Within HSE06 on r²SCAN+rVV10 geometries, a free-standing (001) slab of polar orthorhombic (Pca21) HfO2 with 6 cation layers (polar axis c, with 3 H2O taken up on each face and 1 × (H⁺ taken off on the positive face and H⁺ added on the negative face) per 26 Å² cell) (remark: not checked against measurements; some molecules are loosely bound and turn easily; sensitive to the arrangement of H; the k-mesh can miss a band edge) is found to have an electron affinity (from the bulk band edge, polarization's positive face) of 1.03 eV and an electron affinity (from the bulk band edge, polarization's negative face) of -0.22 eV.
a free-standing (001) slab of polar orthorhombic (Pca21) ZrO2 with 4 cation layers (polar axis c, with 1 × (F⁻ added on the positive face and O replaced by F on the negative face) per 27 Å² cell) was studied in HSE06 on r²SCAN+rVV10 geometries (remark: not checked against measurements; the k-mesh can miss a band edge), where its electron affinity (from the bulk band edge, polarization's positive face) equals 1.99 eV and its electron affinity (from the bulk band edge, polarization's negative face) equals 3.14 eV.
an isolated slab with 5 metal-atom layers built from bulk P21/c Hf0.5Zr0.5O2 in the (111) orientation (Hf and Zr in alternate planes, at +1.5% biaxial strain, bare) was studied in r²SCAN+rVV10 (remark: not checked against measurements; the k-mesh can miss a band edge), where its electron affinity (from the bulk band edge, mean of both faces) equals 2.97 eV.